bare TiN(100), surface Ti atom (bonded to 5 N, and to C of the adsorbate; 0.1 Å below the adsorbate-free surface's top heavy atom; one of 2 alike) beside intact adsorbed AlMe3, coverage 0.86 per nm² by RPBE ΔSCF on r2SCAN+rVV10 geometries (remark: its lab check passed, but had no case like this; its calibration, in a metal, may not carry over) => core-level Ti 2p3/2 binding energy (from the Fermi level, calibrated to one measured line) 454.81 eV
clean (001) face of TiSi2 in the C54 structure, surface Ti atom (bonded to 7 Si, and to N of the adsorbate; level with the adsorbate-free surface's top heavy atom) beside intact adsorbed NH2, coverage 0.64 per nm² by PBEsol ΔSCF on r2SCAN+rVV10 geometries (remark: its lab check passed, but had no case like this; the thin slab distorts; the surface is metastable, as it has a lower form; its calibration, in a metal, may not carry over) => core-level Ti 2p3/2 binding energy (from the Fermi level, calibrated to one measured line) 453.91 eV